First-principles data

* Ca2Ni3Ge5 (Ibam): DFT (r2SCAN) theoretical energy gap 0.00 eV
* Ca2MgZn2 (Cmmm): DFT (r2SCAN) electronic DOS at the Fermi energy 0.60 per eV per atom
* SnBi$_2$Po$_4$ (R$\bar{3}$m, No. 166): r²SCAN+rVV10 volume 35.8 Å^3/atom
* Ta$_4$SiSb$_2$ (I4/mcm, No. 140): DFT (r2SCAN) 5d-projected local density of states at the Fermi level per eV per tantalum atom 0.79, 3p-projected local density of states at the Fermi level per eV per silicon atom 0.14, 5s-projected local density of states at the Fermi level per eV per antimony atom 0.031, 5p-projected local density of states at the Fermi level per eV per antimony atom 0.16